With r2SCAN, we obtain for the neutral oxygen vacancy (VO) in CaGe2O5 [P-1, no. 2] (O-rich chemical potentials, position 2i, (x, y, z) = (0.26, 0.36, 0.58)) an energy of formation of 3.84 eV. Calculations on a neutral Sm vacancy in Sm11Ni4In9 [Cmmm] (site 4i at 0 0.16 0, Sm-rich) with r2SCAN yield an energy of formation of 1.76 eV.